compound	symmetry	system	functional	remark	result
germanium	Fd-3m, #227	ordered alloy with As substituting for 1 of 16 Ge atoms, electrically neutral F-43m cell of Ge15As, tensile test along [111], fully relaxed apart from the imposed strain	PBEsol	-	true tensile stress (at 1% tensile strain) 0.85 GPa; true tensile stress (at 2.5% tensile strain) 2.38 GPa; true tensile stress (at 5% tensile strain) 4.82 GPa; true tensile stress (at 7.5% tensile strain) 7.04 GPa; true tensile stress (at 10% tensile strain) 8.97 GPa; true tensile stress (at 12.5% tensile strain) 10.5 GPa
Ru	P63/mmc	ordered alloy with P on 1 of 16 Ru sites, neutral Ru15P cell of symmetry Pm, in tension along [0001], other stresses relaxed	RPBE	the cell distorts with no load, and only one orientation of that was followed	true tensile stress (at 11.2% tensile strain) 27.1 GPa; true tensile stress (at 12.5% tensile strain) 26.4 GPa
pentatitanium trisilicide	P63/mcm, #193	Mn5Si3-type crystal, [10-10] tensile test, cell otherwise free to relax	PBEsol	past the first instability in r2SCAN	true tensile stress (at 20% tensile strain) 28.8 GPa; true tensile stress (at 22.5% tensile strain) 29.8 GPa; true tensile stress (at 25% tensile strain) 29.9 GPa; true tensile stress (at 26.2% tensile strain) 29.7 GPa; true tensile stress (at 27.5% tensile strain) 28.0 GPa
scandium trialuminide	Pm-3m, #221	L1_2 structure, at 4 GPa hydrostatic pressure, uniaxial tension along [111], other stresses relaxed, stress and strain measured from the pressurized state	r2SCAN	past the first instability in r2SCAN	true tensile stress (at 32.5% tensile strain) 19.8 GPa
W	Im-3m	ordered alloy with Pt on 1 of 16 W sites, neutral W15Pt cell of symmetry Pm-3m, in tension along [100], other stresses relaxed	RPBE	-	true tensile stress (at 1% tensile strain) 3.04 GPa; true tensile stress (at 2.5% tensile strain) 7.15 GPa; true tensile stress (at 5% tensile strain) 12.7 GPa; true tensile stress (at 7.5% tensile strain) 16.6 GPa; true tensile stress (at 10% tensile strain) 18.5 GPa; true tensile stress (at 12.5% tensile strain) 19.1 GPa